DFT results

Q: What does PET-OMAD give for Heusler ScNi2Sn (Fm-3m)?
A: The rise of pressure for each kelvin at fixed volume and 300 K by a learned potential is 5.95 MPa/K.